Relaxed structures from a DFT study of Hf on Si's site at the 30° Shockley partial in Si (Fd-3m)

They can include metastable forms and reference structures, such as a clean host or a free molecule. Learned potentials proposed many of the starting structures, and made any amorphous part.

The defect in the perfect supercell (HfSi575, charge +1), relaxed in r2SCAN:
576
Lattice="20.0042 -18.8602 0 20.0042 18.8602 0 0 0 15.3993" pbc="T T T"
Si 20.005 -16.5 0
Si 22.227 -15.718 0.001
Si 15.559 -13.355 0
Si 22.225 -13.359 0.001
Si 17.781 -12.572 0.001
Si 24.447 -12.576 0.001
Si 11.113 -10.214 -0.001
Si 17.781 -10.214 0
Si 24.446 -10.217 0
Si 13.335 -9.43 0
Si 20.003 -9.431 0
Si 26.668 -9.433 0.001
Si 13.336 -7.072 -0.001
Si 20 -7.073 -0.001
Si 26.633 -7.071 0.022
Si 8.892 -6.286 0
Si 15.557 -6.287 0
Si 22.221 -6.287 0
Si 28.844 -6.285 0.03
Si 8.892 -3.928 -0.001
Si 15.559 -3.93 -0.001
Si 22.225 -3.929 0
Si 28.888 -3.924 -0.001
Si 35.568 -3.924 0.005
Si 4.447 -3.144 0
Si 11.114 -3.144 0
Si 17.781 -3.146 0
Si 24.447 -3.143 0.001
Si 31.097 -3.093 0.033
Si 4.446 -0.786 0
Si 11.114 -0.787 -0.001
Si 17.782 -0.788 -0.001
Si 24.448 -0.784 0
Si 37.79 -0.781 0.001
Si 31.103 -0.746 0.022
Si 0.003 0.001 0.002
Si 6.669 -0.002 0.001
Si 13.336 -0.002 0
Si 20.004 -0.002 0
Si 26.67 0.002 0.001
Si 33.341 0.006 0.002
Si 6.668 2.355 0
Si 13.337 2.355 -0.001
Si 20.005 2.357 0
Si 26.671 2.361 0
Si 33.341 2.364 0.001
Si 8.891 3.138 0.001
Si 15.561 3.136 0
Si 22.227 3.143 0
Si 28.892 3.15 0.001
Si 35.564 3.148 0.001
Si 8.889 5.495 0
Si 15.563 5.493 0.001
Si 22.228 5.501 0
Si 28.894 5.507 -0.001
Si 11.113 6.281 0.002
Si 17.783 6.283 0.001
Si 24.45 6.287 0
Si 31.117 6.289 0
Si 11.111 8.639 0.004
Si 17.786 8.642 0.001
Si 24.451 8.646 0
Si 13.352 9.377 0.025
Si 20.008 9.429 0.001
Si 26.672 9.432 0
Si 20.013 11.787 0
Si 26.675 11.79 -0.001
Si 15.614 12.575 0.025
Si 22.233 12.573 0
Si 22.229 14.932 0
Si 17.786 15.719 0.002
Si 13.448 11.709 0.172
Si 18.892 -15.717 1.926
Si 18.891 -13.358 1.925
Si 25.561 -13.36 1.925
Si 14.447 -12.571 1.926
Si 21.113 -12.575 1.926
Si 14.447 -10.213 1.925
Si 21.112 -10.217 1.925
Si 27.781 -10.218 1.925
Si 10.002 -9.429 1.925
Si 16.669 -9.43 1.925
Si 23.334 -9.432 1.926
Si 10.004 -7.071 1.923
Si 16.668 -7.072 1.924
Si 23.317 -7.073 1.933
Si 30.003 -7.077 1.926
Si 12.225 -6.287 1.924
Si 18.89 -6.289 1.925
Si 25.531 -6.286 1.94
Si 5.558 -3.928 1.924
Si 12.225 -3.929 1.924
Si 18.892 -3.931 1.924
Si 25.555 -3.927 1.927
Si 32.232 -3.923 1.927
Si 7.78 -3.144 1.925
Si 14.447 -3.145 1.924
Si 21.114 -3.144 1.925
Si 27.779 -3.14 1.927
Si 34.454 -3.14 1.928
Si 1.115 -0.784 1.926
Si 7.78 -0.787 1.925
Si 14.448 -0.787 1.924
Si 21.115 -0.786 1.924
Si 27.78 -0.78 1.928
Si 34.452 -0.781 1.926
Si 3.337 0 1.926
Si 10.003 -0.003 1.926
Si 16.671 -0.004 1.924
Si 23.337 0 1.925
Si 29.994 0.029 1.941
Si 36.675 0.002 1.926
Si 3.335 2.359 1.925
Si 10.003 2.354 1.925
Si 16.672 2.353 1.924
Si 23.338 2.358 1.924
Si 30 2.38 1.933
Si 36.674 2.36 1.925
Si 5.557 3.142 1.926
Si 12.225 3.137 1.926
Si 18.893 3.141 1.925
Si 25.56 3.145 1.925
Si 32.228 3.149 1.927
Si 12.227 5.494 1.926
Si 18.895 5.499 1.925
Si 25.561 5.503 1.924
Si 32.229 5.506 1.925
Si 7.779 6.284 1.925
Si 14.457 6.256 1.938
Si 21.117 6.285 1.925
Si 27.782 6.29 1.925
Si 14.461 8.605 1.943
Si 21.119 8.644 1.925
Si 27.784 8.648 1.924
Si 10 9.426 1.927
Si 16.675 9.426 1.927
Si 23.34 9.43 1.925
Si 16.713 11.788 1.943
Si 23.343 11.789 1.925
Si 18.925 12.574 1.938
Si 25.564 12.575 1.925
Si 18.9 14.933 1.927
Si 21.121 15.718 1.926
Si 32.226 -6.284 1.965
Si 20.005 -16.502 3.85
Si 15.557 -13.358 3.85
Si 22.226 -13.359 3.85
Si 11.113 -10.213 3.85
Si 17.779 -10.216 3.85
Si 24.448 -10.216 3.85
Si 13.335 -9.429 3.85
Si 13.334 -7.071 3.849
Si 8.894 -6.286 3.849
Si 15.555 -6.287 3.849
Si 28.891 -6.288 3.85
Si 8.892 -3.928 3.849
Si 15.558 -3.93 3.849
Si 28.894 -3.928 3.848
Si 11.114 -3.145 3.85
Si 17.781 -3.147 3.849
Si 11.115 -0.787 3.85
Si 17.783 -0.79 3.847
Si 37.787 -0.784 3.85
Si 20.003 -0.002 3.849
Si 6.669 2.358 3.85
Si 20.006 2.356 3.849
Si 22.227 3.143 3.849
Si 8.892 5.5 3.85
Si 22.229 5.501 3.849
Si 24.45 6.287 3.849
Si 24.452 8.646 3.849
Si 13.338 9.426 3.85
Si 26.673 9.433 3.849
Si 26.677 11.791 3.847
Si 15.563 12.573 3.85
Si 22.227 -15.717 3.85
Si 17.78 -12.574 3.85
Si 24.449 -12.575 3.85
Si 20.001 -9.432 3.851
Si 26.67 -9.431 3.85
Si 19.994 -7.073 3.853
Si 26.666 -7.072 3.85
Si 22.212 -6.287 3.856
Si 22.223 -3.928 3.851
Si 35.566 -3.928 3.851
Si 4.449 -3.143 3.851
Si 24.445 -3.142 3.852
Si 31.116 -3.139 3.85
Si 4.448 -0.784 3.85
Si 24.446 -0.783 3.851
Si 31.115 -0.778 3.851
Si 0.001 0 3.85
Si 6.67 0 3.85
Si 13.337 -0.004 3.85
Si 26.668 0.003 3.852
Si 33.339 0.003 3.851
Si 13.338 2.353 3.85
Si 26.67 2.362 3.851
Si 33.339 2.361 3.85
Si 8.892 3.142 3.85
Si 15.564 3.128 3.855
Si 35.562 3.144 3.851
Si 28.889 3.157 3.856
Si 15.568 5.483 3.859
Si 28.892 5.512 3.853
Si 11.115 6.283 3.85
Si 17.785 6.282 3.852
Si 31.116 6.29 3.851
Si 11.115 8.642 3.85
Si 17.786 8.642 3.851
Si 20.009 9.428 3.852
Si 13.337 11.788 3.87
Si 20.026 11.787 3.859
Si 22.242 12.574 3.855
Si 22.232 14.933 3.851
Si 17.784 15.717 3.85
Si 18.892 -15.717 5.775
Si 18.892 -13.359 5.774
Si 25.561 -13.359 5.774
Si 14.446 -12.573 5.775
Si 21.114 -12.574 5.775
Si 14.446 -10.215 5.774
Si 21.113 -10.216 5.774
Si 27.783 -10.216 5.774
Si 10.002 -9.428 5.775
Si 16.667 -9.431 5.775
Si 23.335 -9.431 5.775
Si 10.003 -7.071 5.774
Si 16.663 -7.073 5.774
Si 23.333 -7.072 5.774
Si 30.004 -7.073 5.774
Si 12.225 -6.287 5.775
Si 18.882 -6.288 5.775
Si 25.556 -6.287 5.775
Si 32.227 -6.285 5.774
Si 5.561 -3.927 5.774
Si 12.225 -3.93 5.774
Si 18.89 -3.93 5.774
Si 25.559 -3.928 5.774
Si 32.228 -3.926 5.774
Si 7.782 -3.143 5.775
Si 14.447 -3.146 5.775
Si 21.111 -3.143 5.775
Si 27.783 -3.143 5.775
Si 34.452 -3.143 5.775
Si 1.113 -0.785 5.774
Si 7.782 -0.785 5.774
Si 14.448 -0.789 5.774
Si 21.113 -0.785 5.774
Si 27.782 -0.784 5.774
Si 34.452 -0.784 5.775
Si 3.335 0 5.775
Si 10.004 -0.001 5.775
Si 16.673 -0.012 5.775
Si 23.334 0.002 5.775
Si 30.004 0.005 5.775
Si 36.674 0 5.775
Si 16.677 2.343 5.774
Si 3.335 2.358 5.774
Si 10.004 2.357 5.774
Si 23.337 2.36 5.774
Si 30.004 2.364 5.775
Si 36.674 2.359 5.774
Si 5.557 3.143 5.775
Si 12.226 3.14 5.775
Si 18.895 3.139 5.775
Si 25.558 3.146 5.775
Si 32.227 3.146 5.775
Si 12.227 5.498 5.774
Si 18.898 5.498 5.774
Si 25.56 5.505 5.774
Si 32.227 5.504 5.774
Si 7.779 6.285 5.775
Si 14.45 6.28 5.775
Si 21.119 6.284 5.775
Si 27.78 6.297 5.775
Si 14.45 8.641 5.774
Si 21.121 8.642 5.774
Si 27.783 8.652 5.774
Si 10.001 9.429 5.775
Si 16.672 9.428 5.775
Si 23.343 9.43 5.775
Si 16.675 11.788 5.774
Si 23.355 11.788 5.774
Si 18.899 12.573 5.775
Si 25.572 12.575 5.775
Si 18.896 14.932 5.774
Si 21.119 15.717 5.775
Si 20.005 -16.502 7.699
Si 22.227 -15.717 7.7
Si 15.557 -13.358 7.699
Si 22.226 -13.359 7.699
Si 17.78 -12.574 7.699
Si 24.449 -12.575 7.7
Si 11.113 -10.213 7.699
Si 17.779 -10.216 7.699
Si 24.447 -10.216 7.699
Si 13.335 -9.429 7.7
Si 20.001 -9.432 7.699
Si 26.67 -9.431 7.699
Si 13.334 -7.071 7.7
Si 19.994 -7.073 7.696
Si 26.666 -7.072 7.698
Si 8.894 -6.286 7.701
Si 15.555 -6.287 7.701
Si 22.212 -6.287 7.693
Si 28.891 -6.288 7.7
Si 8.892 -3.928 7.7
Si 15.558 -3.93 7.7
Si 22.223 -3.928 7.698
Si 28.894 -3.928 7.7
Si 35.566 -3.928 7.698
Si 4.449 -3.143 7.7
Si 11.114 -3.145 7.7
Si 17.78 -3.147 7.701
Si 24.445 -3.142 7.698
Si 31.116 -3.139 7.7
Si 4.448 -0.784 7.699
Si 11.115 -0.787 7.699
Si 17.783 -0.79 7.701
Si 24.446 -0.783 7.698
Si 31.115 -0.779 7.698
Si 37.787 -0.784 7.699
Si 0.001 0 7.7
Si 6.67 0 7.7
Si 13.337 -0.004 7.699
Si 20.003 -0.002 7.7
Si 26.668 0.003 7.698
Si 33.339 0.002 7.7
Si 6.669 2.358 7.699
Si 13.338 2.353 7.698
Si 20.006 2.356 7.7
Si 26.67 2.362 7.698
Si 33.339 2.361 7.699
Si 8.892 3.141 7.7
Si 15.564 3.128 7.694
Si 22.227 3.143 7.701
Si 35.562 3.144 7.7
Si 28.889 3.157 7.694
Si 8.892 5.5 7.699
Si 15.568 5.482 7.689
Si 22.229 5.501 7.7
Si 28.892 5.512 7.696
Si 11.115 6.283 7.699
Si 17.785 6.282 7.698
Si 24.45 6.287 7.701
Si 31.116 6.29 7.699
Si 11.115 8.642 7.697
Si 17.786 8.642 7.698
Si 24.452 8.646 7.7
Si 13.337 9.425 7.7
Si 20.009 9.428 7.698
Si 26.673 9.433 7.701
Si 13.337 11.788 7.678
Si 20.026 11.786 7.689
Si 26.677 11.791 7.701
Si 15.563 12.573 7.7
Si 22.242 12.574 7.695
Si 22.232 14.932 7.699
Si 17.784 15.717 7.7
Si 18.892 -15.717 9.624
Si 18.891 -13.358 9.623
Si 25.561 -13.36 9.624
Si 14.447 -12.571 9.624
Si 21.113 -12.575 9.624
Si 14.447 -10.213 9.624
Si 21.112 -10.217 9.623
Si 27.781 -10.218 9.623
Si 10.002 -9.429 9.625
Si 16.669 -9.43 9.624
Si 23.333 -9.432 9.623
Si 10.004 -7.071 9.625
Si 16.668 -7.072 9.624
Si 23.317 -7.073 9.616
Si 30.003 -7.077 9.622
Si 12.225 -6.287 9.626
Si 18.89 -6.289 9.625
Si 25.531 -6.286 9.609
Si 32.226 -6.285 9.584
Si 5.558 -3.928 9.624
Si 12.225 -3.929 9.624
Si 18.892 -3.931 9.624
Si 25.555 -3.927 9.621
Si 32.232 -3.923 9.623
Si 7.78 -3.144 9.625
Si 14.447 -3.145 9.625
Si 21.113 -3.144 9.624
Si 27.779 -3.14 9.623
Si 34.454 -3.14 9.623
Si 1.115 -0.784 9.623
Si 7.78 -0.787 9.624
Si 14.448 -0.787 9.624
Si 21.115 -0.786 9.624
Si 27.78 -0.78 9.621
Si 34.452 -0.781 9.624
Si 3.337 0 9.624
Si 10.003 -0.003 9.624
Si 16.671 -0.005 9.625
Si 23.337 0 9.625
Si 29.994 0.028 9.609
Si 36.675 0.002 9.625
Si 3.335 2.359 9.624
Si 10.003 2.354 9.623
Si 16.672 2.353 9.624
Si 23.338 2.358 9.625
Si 30 2.38 9.616
Si 36.674 2.36 9.624
Si 5.557 3.142 9.624
Si 12.225 3.137 9.624
Si 18.894 3.141 9.625
Si 25.56 3.145 9.625
Si 32.228 3.149 9.624
Si 12.227 5.494 9.622
Si 18.895 5.499 9.624
Si 25.561 5.503 9.625
Si 32.229 5.506 9.624
Si 7.779 6.284 9.624
Si 14.458 6.256 9.611
Si 21.117 6.285 9.625
Si 27.782 6.29 9.625
Si 14.462 8.604 9.605
Si 21.119 8.644 9.624
Si 27.784 8.648 9.625
Si 10 9.426 9.622
Si 16.675 9.426 9.623
Si 23.34 9.43 9.625
Si 16.713 11.788 9.605
Si 23.343 11.788 9.624
Si 18.925 12.574 9.611
Si 25.564 12.575 9.625
Si 18.9 14.933 9.622
Si 21.12 15.718 9.624
Si 13.449 11.706 11.374
Si 20.005 -16.5 11.549
Si 22.227 -15.718 11.549
Si 15.559 -13.355 11.548
Si 22.225 -13.359 11.548
Si 17.781 -12.572 11.549
Si 24.447 -12.576 11.549
Si 11.113 -10.214 11.549
Si 17.781 -10.214 11.549
Si 24.446 -10.217 11.548
Si 13.335 -9.43 11.55
Si 20.003 -9.431 11.549
Si 26.668 -9.433 11.548
Si 13.336 -7.072 11.549
Si 20 -7.073 11.549
Si 26.633 -7.071 11.526
Si 15.557 -6.288 11.55
Si 22.221 -6.287 11.549
Si 28.843 -6.285 11.519
Si 8.892 -3.928 11.549
Si 15.559 -3.93 11.549
Si 22.225 -3.929 11.549
Si 28.889 -3.924 11.549
Si 35.567 -3.925 11.544
Si 4.447 -3.144 11.55
Si 11.114 -3.144 11.55
Si 17.781 -3.146 11.549
Si 24.447 -3.143 11.549
Si 31.098 -3.094 11.52
Si 4.446 -0.786 11.549
Si 11.114 -0.787 11.549
Si 17.782 -0.788 11.549
Si 24.448 -0.784 11.549
Si 37.79 -0.781 11.548
Si 31.103 -0.746 11.527
Si 0.003 0.001 11.549
Si 6.668 -0.002 11.549
Si 13.336 -0.002 11.55
Si 20.004 -0.002 11.55
Si 26.67 0.002 11.549
Si 33.341 0.006 11.548
Si 6.667 2.355 11.549
Si 13.337 2.355 11.549
Si 20.005 2.357 11.549
Si 26.671 2.361 11.549
Si 33.341 2.364 11.548
Si 8.89 3.138 11.549
Si 15.561 3.136 11.55
Si 22.227 3.143 11.55
Si 28.892 3.149 11.55
Si 35.564 3.148 11.549
Si 8.889 5.495 11.548
Si 15.563 5.493 11.548
Si 22.228 5.501 11.549
Si 28.894 5.507 11.55
Si 11.113 6.28 11.548
Si 17.784 6.283 11.549
Si 24.45 6.287 11.55
Si 31.117 6.289 11.55
Si 11.111 8.638 11.544
Si 17.786 8.641 11.548
Si 24.451 8.646 11.549
Si 13.352 9.374 11.524
Si 20.008 9.429 11.549
Si 26.672 9.432 11.55
Si 20.013 11.787 11.548
Si 26.675 11.79 11.549
Si 15.614 12.575 11.525
Si 22.229 14.932 11.549
Si 17.786 15.719 11.548
Si 8.892 -6.286 11.55
Si 22.233 12.573 11.55
Si 18.901 -15.706 13.475
Si 18.897 -13.351 13.474
Si 25.547 -13.376 13.474
Si 14.447 -12.572 13.475
Si 21.118 -12.57 13.475
Si 27.759 -10.254 13.474
Si 14.447 -10.214 13.474
Si 21.116 -10.213 13.474
Si 10.002 -9.429 13.475
Si 16.669 -9.43 13.474
Si 23.338 -9.43 13.474
Si 29.787 -7.152 13.473
Si 10.003 -7.071 13.474
Si 16.668 -7.072 13.474
Si 23.334 -7.071 13.474
Si 12.225 -6.287 13.475
Si 18.889 -6.288 13.474
Si 25.555 -6.286 13.474
Hf 32.222 -6.277 13.471
Si 5.558 -3.928 13.474
Si 12.225 -3.929 13.474
Si 18.892 -3.93 13.474
Si 25.557 -3.927 13.474
Si 32.23 -3.69 13.476
Si 7.781 -3.144 13.475
Si 14.447 -3.145 13.474
Si 21.114 -3.144 13.474
Si 27.778 -3.139 13.474
Si 34.491 -3.096 13.475
Si 1.11 -0.788 13.474
Si 7.781 -0.786 13.474
Si 14.448 -0.787 13.474
Si 21.115 -0.786 13.474
Si 27.782 -0.781 13.474
Si 34.478 -0.748 13.474
Si 3.332 -0.005 13.475
Si 10.003 -0.002 13.475
Si 16.671 -0.005 13.474
Si 23.337 0 13.475
Si 30.003 0.007 13.475
Si 36.694 0.026 13.475
Si 3.329 2.351 13.474
Si 10.003 2.356 13.474
Si 16.673 2.352 13.474
Si 23.338 2.359 13.474
Si 30.004 2.365 13.474
Si 36.685 2.378 13.474
Si 5.55 3.13 13.475
Si 12.225 3.141 13.474
Si 18.894 3.141 13.475
Si 25.56 3.145 13.475
Si 32.228 3.146 13.475
Si 12.226 5.499 13.474
Si 18.895 5.499 13.474
Si 25.561 5.503 13.474
Si 32.229 5.504 13.474
Si 7.762 6.257 13.474
Si 14.451 6.279 13.474
Si 21.117 6.285 13.475
Si 27.782 6.291 13.475
Si 14.456 8.636 13.474
Si 21.118 8.644 13.474
Si 27.784 8.648 13.474
Si 9.97 9.377 13.474
Si 16.676 9.425 13.475
Si 23.34 9.43 13.475
Si 16.68 11.783 13.474
Si 23.344 11.789 13.474
Si 18.9 12.571 13.475
Si 25.564 12.574 13.475
Si 18.893 14.93 13.474
Si 21.115 15.715 13.475
